Calculated properties

the reactant complex of the gas-phase ligand exchange Ni(acac)2 + BH3 → NiH(acac) + BH2OC(CH3)(CHC(CH3)(O)) (triplet; acac: acetylacetonate) was studied in ωB97X-D3(BJ), where its Ni-B distance (additional bond between the two reactants) equals 2.78 Å, its Ni-B Mayer bond order (additional bond between the two reactants) equals 0.16, its C-B distance (additional bond between the two reactants) equals 1.71 Å, its C-B Mayer bond order (additional bond between the two reactants) equals 0.72, its total Hirshfeld charge on the first reactant's atoms equals 0.33 e and its net spin population on the first reactant's atoms equals 1.95.